compound & space group & system & observed & method & formation enthalpy [eV/atom] \\
\hline
Hf2Ti6N7 & Fm-3m, No. 225 & - & - & r2SCAN & -1.83 \\
Rh3Te8 & R-3, No. 148 & - & - & r2SCAN & -0.39 \\
NiO & I4/m & - & NiO (rocksalt, Fm-3m): formation enthalpy = -239.7 kJ/mol (298 K) & r2SCAN+U & -0.89 \\
CaO2 & C2 & no spin & CaO2 (CaC2 type, I4/mmm): formation enthalpy = -157.5 kcal/mol (298 K) & r2SCAN & -2.11 \\
Ba2LuNbO6 & Fm-3m & - & - & LDA & -3.48 \\
Ni4Ga3Al & Im-3m, No. 229 & - & - & PBEsol & -0.48 \\
Cu3O2(O2) & P-1 & - & - & r2SCAN+U+rVV10 & -0.60 \\
Ni8OSe15 & Cm, No. 8 & - & - & r2SCAN & -0.32 \\
CdF2·2H2O & C2221 & - & - & r2SCAN+D4 & -1.52 \\
Ag14In6Ga7IrO28 & P-3, No. 147 & - & - & HSEsol & -1.15 \\
MnAl & C2/m, No. 12 & - & MnAl (phase not stated): formation enthalpy = -43.4 kJ/mol & r2SCAN & -0.30 \\
La2CoHfO6 & P21/c, No. 14 & - & - & r2SCAN+U & -3.36 \\